DFT results

Compound & Symmetry & System & lab value & Theory & Remark & Result \\
\hline
WTaSe$_{2}$Te$_{2}$ & P3m1 & with +2% equibiaxial strain applied parallel to (0001) & - & rev-vdW-DF2 & - & lattice parameter a 3.557 Å; lattice constant c 13.45 Å \\
TlCu$_{2}$Te$_{2}$(100) & I4/mmm & 5.9 Å thick & - & GGA-PBEsol & - & surface formation energy 0.38 J m-2 \\
Si$_{2}$GeSn & P$\bar{4}$m2 & - & - & GGA-PBEsol & - & lattice parameter a 4.080 Å; lattice constant c 5.788 Å \\
Ag$_{2}$Cu$_{3}$Mg$_{3}$ & C222 & - & - & PET-OMAD-S (machine-learned potential) & - & maximum zone-centre vibrational frequency of the computational cell 322.9 cm⁻¹; energy relative to the composition-weighted average of Mg$_{3}$Cu$_{5}$ and Mg$_{3}$Ag$_{5}$ in their C222 forms 25.59 meV per atom \\
AlCoO$_{3}$(10$\bar{1}$1) & R$\bar{3}$ & 7.9 Å thick & - & GGA-PBE & - & conduction band minimum below the vacuum level 5.61 eV \\
PbSnSe$_{2}$ & - & 2D sheet & - & DFT-LDA & doubtful & ionization potential 4.04 eV \\
BaTaSbO6 & P312 & (11-20) surface, 8.1 Å film & - & GGA-PBEsol & - & average nearest-neighbour interatomic distance 2.006 Å; film thickness measured between the outermost atomic centers 7.525 Å; smallest interatomic separation 1.789 Å \\
SnTiSrBaO$_{6}$ & F$\bar{4}$3m & - & - & GGA-PBEsol & doubtful: the cell and its end members may not have kept one structure & energy relative to the composition-weighted average of Ba$_{2}$TiSnO$_{6}$ and Sr$_{2}$TiSnO$_{6}$ in their Fm$\bar{3}$m forms 4.983 meV per atom \\
Ti$_{2}$SiO$_{6}$ & C2 & - & - & SevenNet-0 (machine-learned potential) & - & energy relative to the composition-weighted average of SiO$_{2}$ and TiO$_{2}$ in their P3221 forms -6.571 meV per atom \\
W2Ni & I4/mmm & (101) surface, 8.9 Å film & - & GGA-PBE & - & surface formation energy 2.92 J m-2 \\
ZnH$_{2}$O$_{2}$ & - & 2D sheet & - & DFT-LDA & - & ionization potential 4.22 eV \\
Zn$_{2}$SeTe & P3m1 & - & - & Stillinger-Weber (force field) & - & Hill shear modulus 32.73 GPa; Young's modulus (Voigt–Reuss–Hill average) 86.15 GPa; single-crystal elastic constant C11 132.3 GPa; single-crystal elastic constant C12 63.28 GPa; single-crystal elastic constant C13 49.14 GPa; single-crystal elastic constant C33 118.8 GPa \\
ZrCo$_{2}$Si$_{2}$ & I4/mmm & Mo incorporated on the Zr sublattice, 1 out of 5 & - & GGA-PBEsol & - & near-Fermi-level density of states (DOS, window half-width ≈ 0.4 eV) 0.591 states/eV per atom \\
Co$_{3}$V(100) & I4/mmm & 5.2 Å thick & - & DFT-LDA & doubtful & vacuum work function 4.46 eV \\
Ga$_{3}$AlAs$_{4}$ & Pm$\bar{3}$m & - & - & AM05 & - & near-Fermi-level density of states (DOS, window half-width ≈ 0.4 eV) 0.500 states/eV per atom \\
FeMnVTi & P4mm & - & - & GGA-PBEsol & - & lattice parameter a 2.871 Å; lattice constant c 5.772 Å; mass per unit volume 7.314 g/cm³; average nearest-neighbour interatomic distance 2.469 Å; average distance d$_{avg}$ from Fe to the 14 nearest atoms 2.661 Å \\
In4P3Sb & Amm2 & neutral P-on-Sb antisite, 32-atom cell & - & GGA-PBEsol & - & average outward relaxation of the first-neighbor shell around the defect -0.188 Å; max. displacement of host atoms 0.211 Å \\
Hf$_{4}$S$_{4}$TeSe$_{3}$ & - & 2D sheet & - & HSE & doubtful: it includes the strain energy of another functional's geometry & ΔE$_{mix}$ vs. isostructural 2D HfSSe and 2D HfSTe -0.739 meV per atom \\
TiZrSr$_{2}$O$_{6}$ & I4/m & - & - & vdW-DF-C09 & - & calculated smallest direct gap 2.608 eV \\
GaTe & R3m & 2D sheet, thickness of 3 layers & GaTe (C2/m): ionisation energy = 4.95 eV & HSE06@PBE & doubtful & ionization potential 4.94 eV \\
Heusler SnAg$_{2}$Li & Fm$\bar{3}$m & - & - & GGA-PBEsol & - & near-Fermi-level density of states (DOS, window half-width ≈ 0.2 eV) 0.226 states/eV per atom; avg. Fermi velocity v$_{F}$ 12.25 10⁵ m/s \\
Cu$_{2}$CsBr$_{3}$ & Cmcm & neutral Cs vacancy, 24 atoms per supercell & - & GGA-PBE & - & average outward relaxation of the first-neighbor shell around the defect 0.035 Å; max. displacement of host atoms 0.426 Å \\
Zn$_{2}$SSe & R3m & neutral antisite Se on the S sublattice, 28-site supercell, all Δμ = 0 relative to the elemental phases & - & SevenNet-0 (machine-learned potential) & - & E$_{form}$ 0.16 eV \\
scotlandite (PbSO$_{3}$) & - & (010) face, 10.6 Å thick & - & GGA-PBEsol & - & ionization potential 6.13 eV \\